Calculations on MoCoNi2 (Cmcm) with PBEsol+DMFT yield a largest screened d-shell local moment in the paramagnetic phase of 0.170 μB, a max. instantaneous d moment of 1.780 μB and a quasiparticle mass enhancement of 1.368.
With PBEsol+DMFT, we obtain for Ta substituting for Ti (Ta_Ti) in inverse spinel cobalt orthotitanate (Imma) (1 in 4) (remark: not the ground state) a largest screened d-shell local moment in the paramagnetic phase of 2.866 μB and a max. instantaneous d moment of 2.892 μB.
With PBEsol+DMFT, we obtain for a neutral Mn vacancy (V_Mn) (site 2 of 2) in LiMnPO5 (P-1) (32-atom cell) a largest screened d-shell local moment in the paramagnetic phase of 2.530 μB and a max. instantaneous d moment of 2.852 μB.
Calculations on Ag substituting for Au (Ag_Au) in Mn2AuS4 (Fd-3m) (1 in 4) with PBEsol+DMFT yield a largest screened d-shell local moment in the paramagnetic phase of 2.684 μB and a max. instantaneous d moment of 3.018 μB.